a W vacancy near the interface of h-BN on monolayer WSe2, 3.2 Å into the monolayer WSe2 from interface 2, at a site bonded to 6 Se by HSE06+D3(BJ) (remark: one site in one model; includes a wider rearrangement of the stack; the carrier is trapped on other atoms nearby; not converged with the cell's size; this method missed its lab check) => transition level above valence band of h-BN (-1/-2) 2.75 eV, transition level below conduction band of h-BN (-1/-2) 2.78 eV